DFT results

Q: What does at 0 K, r2SCAN give for ThTaN3 (space group R3c)?
A: The largest clamped Pockels coefficient r is 14.83 pm/V, the largest clamped n³r is 467.3 pm/V and the clamped n³r over the permittivity along the field in the best direction is 7.06 pm/V.

Task: estimate the at 0 K, r2SCAN result for KLiSeO3 (space group Cc, No. 9).
Answer: largest clamped Pockels coefficient r 4.83 pm/V, clamped n³r in the best direction 18.2 pm/V and largest clamped n³r over the permittivity along the field 2.78 pm/V

Task: estimate the at 0 K, r2SCAN+rVV10 result for defect chalcopyrite zinc gallium telluride.
Answer: largest clamped Pockels coefficient r 5.71 pm/V, largest clamped n³r 156.5 pm/V and clamped n³r over the permittivity along the field in the best direction 13.47 pm/V

Q: What does at 0 K, r2SCAN+rVV10 give for CsBiP2Se6 (space group P21, No. 4)?
A: The largest clamped Pockels coefficient r is 24.08 pm/V, the clamped n³r in the best direction is 472.9 pm/V and the largest clamped n³r over the permittivity along the field is 27.48 pm/V.

Task: estimate the at 0 K, r2SCAN result for lanthanum orthotantalate (space group Cmc21, No. 36).
Answer: largest clamped Pockels coefficient r 14.49 pm/V, clamped n³r in the best direction 149.2 pm/V and largest clamped n³r over the permittivity along the field 3.60 pm/V

Task: estimate the at 0 K, r2SCAN+rVV10 result for ordered K0.5Na0.5SnBr3 (space group R3, No. 146).
Answer: largest clamped Pockels coefficient r 78.93 pm/V, largest clamped n³r 665.5 pm/V and clamped n³r over the permittivity along the field in the best direction 28.36 pm/V

Q: What does at 0 K, the Pockels tensor give for Li2GeI4 (space group P-3m1, No. 164)?
A: The largest clamped Pockels coefficient r is 0.00 pm/V, the clamped n³r over the permittivity along the field in the best direction is 0.00 pm/V and the largest clamped n³r is 0.00 pm/V.

Task: estimate the at 0 K, r2SCAN result for K2TeSe2 (space group Cmc21, No. 36).
Answer: largest clamped Pockels coefficient r 60.04 pm/V, clamped n³r in the best direction 1519.5 pm/V and largest clamped n³r over the permittivity along the field 106.93 pm/V

Q: What does at 0 K, r2SCAN+rVV10 give for NaSrAsTe3 (space group P1)?
A: The largest clamped Pockels coefficient r is 20.83 pm/V, the largest clamped n³r is 395.5 pm/V and the clamped n³r over the permittivity along the field in the best direction is 34.55 pm/V.

Q: What does at 0 K, r2SCAN+rVV10 give for LiInGeTe4 (space group I-4, No. 82)?
A: The largest clamped Pockels coefficient r is 11.75 pm/V, the largest clamped n³r is 310.6 pm/V and the clamped n³r over the permittivity along the field in the best direction is 27.26 pm/V.

Task: estimate the at 0 K, the Pockels tensor result for ordered Rb0.5Na0.5TaO3 (space group C2/m, No. 12).
Answer: largest clamped Pockels coefficient r 0.00 pm/V, largest clamped n³r over the permittivity along the field 0.00 pm/V and clamped n³r in the best direction 0.0 pm/V

Q: What does at 0 K, r2SCAN give for RbAg3Nb4O12 (space group Pm, No. 6)?
A: The largest clamped Pockels coefficient r is 174.63 pm/V, the clamped n³r in the best direction is 2337.6 pm/V and the largest clamped n³r over the permittivity along the field is 16.15 pm/V.